DFT results

BiCuS2 (space group Pnma), (001) surface, ending in S over Cu by r²SCAN+rVV10 => surface energy γ 0.40 J m-2
Ca2MnIr3(10-11) (space group #166), outermost layer half a layer of Ir, subsurface Ca by r²SCAN => surface energy γ 1.52 J m-2
BaCaSiS4(001) (space group #11), outermost layer Ba, subsurface S by r²SCAN+rVV10 => surface energy γ 0.57 J m-2
LaRhSn2(100) (space group #63), outermost layer LaRhSn2, subsurface LaRhSn2 by r²SCAN => surface energy γ 1.11 J m-2
Ti3Co5B2(110) (space group #127), outermost layer half a layer of Ti, subsurface TiCo2 by r²SCAN => surface energy γ 2.92 J m-2
LiScS2(0001) (space group #166), outermost layer half a layer of Li, subsurface S by r²SCAN => surface energy γ 0.46 J m-2
Ba6SrZr(BO3)6(11-20) (space group #148), outermost layer half a layer of Ba2O2, subsurface Ba by r²SCAN => surface energy γ 0.77 J m-2
Sr2PdIrO6(31-1) (space group #12), outermost layer O, subsurface O, O and Sr2PdIr by r²SCAN => surface energy γ 1.00 J m-2
calcite-type GaBO3 (space group R-3c), (10-11) surface, ending in half a plane of BO over O by r²SCAN => surface energy γ 1.45 J m-2
Sc5As4Te(011) (space group #71), outermost layer half a layer of Te, subsurface Sc by r²SCAN => surface energy γ 0.78 J m-2
Sr2NBr(10-14) (space group #166), outermost layer Sr, subsurface NBr by r²SCAN => surface energy γ 0.43 J m-2
U3Si2C2(101) (space group #139), outermost layer Si, subsurface C by r²SCAN => surface energy γ 1.91 J m-2
Bi4Ge3O12(100) (space group #220), outermost layer half a layer of Ge, subsurface 2 O by r²SCAN => surface energy γ 1.01 J m-2
V3GeC (space group Cmcm), (010) surface, ending in Ge over 2 V by r²SCAN => surface energy γ 2.43 J m-2
InSbSe3 (space group Pnma), (103) surface, ending in half a plane of Se over Se, In, Sb, Se, Sb, InSe, half a plane of Se and Se by r²SCAN+rVV10 => surface energy γ 0.35 J m-2
UPd2Ge2 (space group I4/mmm), (103) surface, ending in Pd over Ge by r²SCAN => surface energy γ 1.07 J m-2
CaSb2(001) (space group #11), outermost layer Sb, subsurface Ca by r²SCAN+rVV10 => surface energy γ 0.61 J m-2
Sr2Ni(SeO3)3 (space group P-1), (1-10) surface, ending in O over SeO by r²SCAN+U => surface energy γ 0.35 J m-2
C2H20CuLi2N6O22P6(100) (space group #2), outermost layer H2O, subsurface O by r²SCAN+rVV10 => surface energy γ 0.25 J m-2
CaFe2P2(101) (space group #139), outermost layer P, subsurface Fe by r²SCAN => surface energy γ 1.22 J m-2
Pt2CuZn(101) (space group #139), outermost layer half a layer of Zn, subsurface Pt by r²SCAN => surface energy γ 2.00 J m-2
Ni2Te(0001) (space group #164), outermost layer Te, subsurface Ni by r²SCAN+rVV10 => surface energy γ 0.24 J m-2
BiAsTe3(100) (space group #11), outermost layer Te, subsurface AsTe by r²SCAN+rVV10 => surface energy γ 0.40 J m-2
CuAu-I ordered InGaAs2 (space group P-4m2), (001) surface, ending in half a plane of In over As by r²SCAN+rVV10 => surface energy γ 1.01 J m-2